DFT results

| Formula | Symmetry | Case | Method | Remark | Result |
|---|---|---|---|---|---|
| hexagonal Ta5NbN6 | P-62m, no. 189 | - | DFT (PBEsol) | - | DOS within ~0.4 eV of E_F 0.123 states/eV per atom; formation energy referenced to the P-62m phases of TaN and NbN -1.951 meV atom⁻¹ |
| trigonal CSi3 | P3m1, no. 156 | - | GFN1-xTB (tight binding) | - | DOS within ~0.4 eV of E_F 0.089 states/eV per atom |
| MoTaS2Se2 | P-6m2 | neutral Se-on-S antisite, 24-atom cell | PBE+D3(BJ) | doubtful | DOS within ~0.4 eV of E_F 0.381 states/eV per atom |
| rhombohedral TaAlCSi | R3m, no. 160 | substitutional silver impurity at the aluminum site, x_Ag = 25% | DFT (PBEsol) | - | DOS within ~0.4 eV of E_F 0.292 states/eV per atom |